a single Co adatom on Ru(0001) with Au in a quarter of its top layer / r2SCAN+rVV10 (remark: the slab's magnetism may be an artefact; the added element's arrangement is assumed) / nearest-neighbor Ru distance at the lowest-energy site: 2.41 Å / vertical distance above the outermost atom of the clean surface, at the minimum-energy site: 1.46 Å / Bader charge q in the most favorable site: 0.27 e / abs(m_s) of the adatom from Hirshfeld partitioning, lowest-energy adsorption site: 2.26 Bohr magnetons